Computed values

Formula, Space group, System, Theory, net magnetic moment μ [μB/atom]
Mn4HgS2Te3, R3m, using the HgZn4S2Te3 cell parameters, DFT (r2SCAN), 1.99